[rev-vdW-DF2] AlH2I* → AlH2* + I* step on a η2-CuAl(001) slab with Al/Cu termination, Miller indices referred to axes b < c < a: d(Al–I) at the transition state for the bond being cleaved = 2.92 angstrom, imaginary frequency of the transition state (magnitude, rigid slab) = 11 cm⁻¹, Bader charge on the adsorbate in the transition state (net) = -0.91 e, ZPVE correction to the forward barrier height = -0.02 eV
[r²SCAN+rVV10] otherwise clean GaAs(001)-c(4×4)β, reaction C(CH3)3* → H* + CH2C(CH3)2(g) (β-hydride elimination; the group's β H atom goes to a surface As atom that is two bonds from its site) at the two atoms of one dimer (As-C(CH3)3 and bare As), mid-block dimer, 1.28 nm² periodic cell (remark: not checked against measurements; a higher saddle may lie on the way; other bonds change too; the saddle covers only part of the step): ΔE‡_rev (adsorbed products) = 0.50 eV
[r²SCAN+rVV10] (2×1) Ge(100) with one hydrogen atom chemisorbed on each atom of the surface dimers, etch step (*Ge)2(*GeH)GeBr + H2O(g) → (*Ge)2GeBr(OH) + *GeH2 (H2O breaking the Ge-Ge dimer bond), 1.28 nm² surface cell (remark: so low a frequency is only rough): lower bound on the imaginary frequency of the transition state = 130 cm⁻¹
[HSE] m-hafnia, Ag_Hf center, charge 0, spin 1/2, about C1 symmetry, nucleus: O with 2 Hf at 2.07 to 2.10 Å and 1 O at 2.36 Å, with the most spin: oxygen-17 hyperfine interaction tensor eigenvalue closest to zero = 72.0 MHz, ¹⁷O principal hyperfine coupling constant (middle by magnitude) = 74.1 MHz, ¹⁷O HFC principal value A_ii (greatest in magnitude) = -282 MHz, core-polarization contribution to the ¹⁷O isotropic hyperfine coupling constant = 102 MHz
[DLPNO-CCSD(T)/CBS//B3LYP-D4 plus ωB97M-V/SMD solvation] the aqueous cleavage of the Si-Br bond of Si(SiH3)3-Br (a cluster model of silicon after a halogen's etch) by HF2⁻, no further explicit waters, etchant at 1 mol/L, associative path (remark: this method missed its lab check; no saddle was found, so a constrained structure stands in for it; with so few waters the separated reactants lie too high, so the etchant seems too reactive): ΔG at 25 °C from the separated reactants to the first transition state (Si–F bond formation with hydrogen transfer) = 27.2 kJ mol⁻¹, ΔG‡(TS2) with respect to the separated reactants for Si–Br bond scission at 25 °C = -28.5 kJ mol⁻¹
[RPBE//r²SCAN+rVV10] Si(110), with one H on each top Si atom, etch step (*Si)(*SiH)2Si• + CF3I(g) → (*Si)(*SiH)2SiI + CF3(g) (the dangling bond taking I from CF3I), 1.25 nm² cell (remark: r2SCAN+rVV10 missed its lab check on barriers; a barrierless path may exist; semilocal DFT tends to lower or remove radicals' barriers; the saddle may be that of another motion): activation energy from the adsorbed state = -0.01 eV, energy of the transition state with respect to the infinitely separated reactants = 0.11 eV, ΔE‡_rev (adsorbed products → TS) = 0.28 eV, effective barrier (largest energy rise from an earlier to a later state along the pathway, including desorption) = 0.13 eV
[optB88-vdW//rev-vdW-DF2] RhH(PF3)4 adsorbed on Rh(111) precovered with 5.7 CO per nm², 1.57 nm² cell (remark: the same calculation in rev-vdW-DF2 missed its lab check on clean surfaces): binding energy to the surface (negative if bound) = -1.36 eV
[r²SCAN+rVV10//rev-vdW-DF2] dissociation of adsorbed AlHBr2 into AlBr2* and H* on Al-terminated ZrAl3(110) (D0₂₃ structure) (remark: this method puts whole depositions too far uphill): reaction energy relative to isolated adsorbed species, without coadsorbate interactions = 0.20 eV
[r²SCAN] m-zirconium dioxide, Ba_Zr center, M_tot = 1 μ_B at q = +1, M_tot = 0 μ_B at q = 0 (remark: the same atoms are lower as another defect; from an extrapolated curve; such values missed their lab check): relaxation energy in charge state +1, from the equilibrium geometry of charge state 0 = 0.78 eV, Huang–Rhys factor in charge state +1, starting from the geometry of charge state 0 = 20
[HSE] wurtzite ZnO (P63mc), interstitial Ni, charge +2, 2 unpaired electrons: nickel–oxygen distance for the 3 closest oxygen neighbors = 2.05 angstrom, Ni–O stretching force constant for the 3 nearest O neighbors = 4.2 eV/Å², interatomic distance r between Ni and its 4th–6th closest O atoms = 2.27 angstrom, bond-stretching force constant k between Ni and its 4th through 6th closest O atoms = -0.3 eV/Å², nickel–zinc distance for the 3 closest zinc neighbors = 2.39 angstrom, Ni–Zn stretching force constant for the 3 nearest Zn neighbors = 6.5 eV/Å²
[rev-vdW-DF2] hydroxylated α-Al2O3(0001), with 15.3 bridging OH per nm², band of the bend of OH bonded to two Al (the 3rd highest in wavenumber of 3 such; one mode per cell) at the reacting site after the step O-SiMe3* + Al2Me6 → O-Al2Me5* + SiMe4 (earlier: SiMe3(NMe2) binds at O-H and loses NMe2 as HNMe2), 1.4 nm² cell (remark: not checked against measurements; the product may have lower forms; less sure, as it couples to atoms that were held): infrared intensity per cell for polarization perpendicular to the surface = 23 km/mol
[r²SCAN+rVV10] β-Si3N4(0001) (6.0 OH nm⁻², 6.0 NH nm⁻²) covered with 2.7 nm⁻² of adsorbed HF, 1.50 nm² surface cell (remark: a rebuilt layer, which a real surface needn't reach; the starting surface has a lower form): shift of the vacuum level from the unmodified surface, relative to the potential deep in the slab = -1.17 eV
[DD-r²SCAN] α-quartz germania (P3_121), Mg_Ge center, charge-state-specific ground-state geometry (remark: not checked against measurements): trace of the relaxation volume tensor for q = -2, E_F at the VBM = 5.3 Å^3, ΔV_rel (q = -2, E_F = E_C) = -9.9 Å^3, sensitivity of the defect formation energy to biaxial tensile strain in the (001) plane, charge state -2, electron chemical potential at the VBM = -23 meV/%, strain sensitivity of the defect formation energy under [100] uniaxial tensile stress, signed minimum over orientations (q = -2, Fermi level at VBM) = -17 meV/%, upper limit over orientations of the formation energy vs. tensile strain slope, uniaxial stress along [100], charge -2, Fermi energy at the valence band edge = 8 meV/%
[r²SCAN] silicon on the hafnium site near the interface of a-HfO2 on a-InGaZn4O7, site in the amorphous HfO2 film, 2.5 Å off interface 1, CN = 7 (O) (remark: one site in one model; a metastable level in HSE06; includes a wider rearrangement of the stack; involves a charge at which the stack's own anions bond to each other; not converged with the cell's size; the same calculation in HSE06 missed its lab check): thermodynamic transition level ε(+2/+1) relative to the valence band maximum of amorphous InGaZn4O7 = 0.72 eV
[HISS] aluminum nitride (AlN), K_Al center, M_tot = 0 μ_B at q = +2, M_tot = 1 μ_B at q = +1 (remark: the spin is unsure; may be a broken-symmetry spin state; such values missed their lab check): spectral width of the emission at T = 0 K (e⁻ capture, initial q = +2) = 0.60 eV
[optB86b-vdW on r²SCAN geometries] molybdenum phosphide (MoP) (P-6m2), Ir diffusion by exchange with a vacancy, occupying the Mo lattice site, associated with a missing Mo atom (remark: the same calculation in r2SCAN missed its lab check; a structure wasn't relaxed in its final electronic state; a saddle isn't fully relaxed; an upper bound): diffusion activation energy at constant vacancy concentration = 3.60 eV
[BEEF-vdW on rev-vdW-DF2 geometries] pristine (0001) facet of Re, ordered monolayer of the amine C10H6F17N (R-NH2 → RNH2*, R = 1H,1H,2H,2H-perfluorodecyl), molecular coverage 3.81 nm⁻², 1 per periodic cell (remark: this kind of calculation missed its lab check; such changes were mostly too negative): work function change upon coating = -1.37 eV
[HSE06-D3(BJ)//r²SCAN+rVV10] InN(0001)-2×2, N adatom structure, H-covered, reaction GaCl3(g) + H* → GaCl2* + HCl(g) (exchange with a surface group; the molecule's Cl atom bonds to the surface group's H atom, and the rest of the molecule stays on the surface) at a surface N adatom, 1.30 nm² surface cell (remark: not checked against measurements): ΔE_ads before reaction (negative if bound) = -3.43 eV, overall reaction energy, from separated reactants to separated products = 0.01 eV
[r²SCAN+rVV10] Co_Pd in free-standing monolayer penta-PdS2 (remark: a lower bound, as the guest's own compounds aren't counted; not checked against measurements): neutral-state formation energy at S-rich chemical potentials, with hexagonal close-packed cobalt as the Co source = -0.33 eV, neutral-state formation energy at Pd-rich chemical potentials, with hexagonal close-packed cobalt as the Co source = 0.32 eV
[r²SCAN on r²SCAN+rVV10 geometries] α-cristobalite SiO2(101) surface with 4.9 single silanol groups per nm², C atom (in C5CrO5; bonded to O and Cr; C-O 1.15 Å, C-Cr 1.83 Å) of the adsorbed product of the step Cr(CO)6 → Cr(CO)5* + CO, adsorbate coverage of 0.61 per nm² (remark: the product may have lower forms): atoms-in-molecules (AIM) charge on C in the ground state = 0.88 e
[PBEsol at r²SCAN's lattice] 4H-SiC (P63mc), Mg on Si's site next to interstitial F, 4H polytype, charge 0, Cs symmetry, local vibrational mode: the highest of 6, mostly of atoms other than the defect's F and Mg (remark: may lie within the host's longitudinal optical band): wave number within the harmonic approximation = 953 cm⁻¹
[r²SCAN on r²SCAN+rVV10 geometries] hydroxylated (001) surface of anatase TiO2 with 4.7 terminal OH groups per nm², surface O atom (bonded to 2 Ti, and to Hf of the adsorbate; 1.1 Å below the adsorbate-free surface's top heavy atom) beside intact adsorbed Hf(OMe)4, adsorbate coverage of 0.78 per nm² (remark: the real surface's full reconstruction is left out): atoms-in-molecules (AIM) charge on O in the ground state = -1.21 e, net Bader charge of the core-ionized oxygen atom, core-hole charge included = -0.76 e
[r²SCAN] ZnSe:Cl (F-43m, N_Cl = 3.4×10²⁰ cm⁻³, 1.56% of Se sites), regularly spaced neutral dopants, constrained to the pristine r2SCAN cell, no SO coupling (remark: the same calculation in HSE06 missed its lab check): theoretical change in E_g on adding as many electrons to the undoped host in jellium = -0.008 eV, absorption-edge blueshift for the pristine host with as many added electrons and a uniform compensating background = 0.947 eV, optical mass of the pristine host at the same free-electron density with compensating jellium = 0.300 m_e, unscreened ħω_p (undoped host, same electron count, jellium background) = 1.26 eV
[r²SCAN] amorphous In-Ga-Zn-O (In:Ga:Zn = 1:4:1), O atom (bonded to 1 In, 2 Ga and 1 Zn; 3.63 Å from the defect) at an O vacancy (charge 0; the missing O was bonded to 1 In, 1 Ga and 1 Zn; nearest metals In at 2.3 Å, Zn at 2.3 Å, Ga at 2.6 Å, Ga at 2.6 Å and Zn at 3.2 Å) (remark: not checked against measurements; a learned potential made the glass; it may ionize in a larger cell; includes a lasting rearrangement of the glass; with the core hole its sign may differ): O 1s binding energy shift in the initial-state approximation, relative to the O mean in the pristine film = 0.10 eV, defect-induced initial-state shift in the O 1s binding energy of the same atom = -0.01 eV
[r²SCAN] amorphous In-Ga-Zn oxide (In:Ga:Zn = 2:1:1), Ga atom (bonded to 4 O; 2.71 Å from the defect) at an O vacancy (charge +2; the missing O was bonded to 2 Ga and 1 Zn; nearest metals Ga at 1.8 Å, Zn at 1.9 Å, Ga at 2.7 Å, Ga at 2.7 Å and Ga at 3.4 Å) (remark: such values missed their lab check; a learned potential made the glass): quadrupole interaction constant C_Q of the ⁷¹Ga nucleus = 20.9 MHz, electric field gradient asymmetry parameter = 0.44
[PBEsol on r²SCAN+rVV10 geometries] free-standing rutile (P42/mnm) TiO2(110) slab with 6 cation layers, p(2×1), clean surfaces, 2 Al on Ti sites plus 1 O vacancy per 38 Å², dopants one cation layer below the surface (remark: the same calculation in r2SCAN+rVV10 missed its lab check): Al segregation energy ΔE_seg (mid-film reference, negative when energetically preferred) = 0.034 eV per Al
[r²SCAN+rVV10] θ-TaN(0001), with a full layer of NH in the places of the next N, reaction N-Ta(NMe2)4* + H → N-Ta(NMe2)3(NMeCH2)* + H2 (hydrogen abstraction by a radical; following N-H* + Ta(NMe2)5 → N-Ta(NMe2)4* + HNMe2; the grafted Ta is bonded to one N of the surface), 0.89 nm² cell: ΔE_ZPE of the intrinsic activation barrier (adsorbed state → TS) = -0.06 eV
[TASK on r²SCAN geometries] F-43m phase of GaSb with C-for-Ga substitution at 6.25% of the Ga positions (doping level 1.1×10²¹ cm⁻³), without spin-orbit coupling, r2SCAN+rVV10 cell size and shape kept as before doping, periodically spaced neutral dopants (remark: not checked against measurements; its carriers are neither clearly free nor bound): conduction band energy at the L point with respect to the CBM in the pristine host = 0.225 eV, energy of the conduction-band valley 0.81 of the way from the zone centre to X in the undoped crystal, measured from the conduction-band edge = 0.683 eV
[RPBE on PBEsol geometries] Mo (Im-3m), Bi on Mo's site at the ⟨100⟩ edge dislocation, Burgers vector ⟨100⟩, line along ⟨011⟩, glide plane (011), one defect per 8.9 Å of line (remark: the same calculation in r2SCAN missed its lab check in other metals): binding energy to the dislocation (positive = attractive) = 2.35 eV
[r²SCAN+rVV10] SiHCl3 adsorbed on monolayer WS2 (freestanding), 0.72 intact molecules per nm² (remark: not checked against measurements): ΔE_ads (negative means binding) = -0.36 eV
[LAK on r²SCAN geometries] non-crystalline Ga-Zn oxide of metal composition Ga:Zn = 5:1, O atom (bonded to 3 Ga; 3.52 Å from the defect) at an O vacancy holding two H (charge 0; as two H on metals; the missing O was bonded to 3 Ga; nearest metals Ga at 1.7 Å, Ga at 1.9 Å, Ga at 2.1 Å, Zn at 2.9 Å and Ga at 3.0 Å) (remark: such values missed their lab check; a learned potential made the glass): oxygen-17 quadrupolar coupling C_Q = 3.37 MHz
[harmonic transition-state theory on rev-vdW-DF2] dissociation of adsorbed W(cyclo[CCHCHCHCH]) into W* and cyclo[CCHCHCHCH]* on W(110) (remark: this method missed its lab check on barriers; an adsorbate's ring lies on the surface, and has nearly left its metal; no saddle, and the path may rise further): log10 of the forward rate constant in s⁻¹ at 200 °C = 8.0, log10 of the forward rate constant in s⁻¹ at 300 °C = 8.7, log10 of the forward rate constant in s⁻¹ at 400 °C = 9.2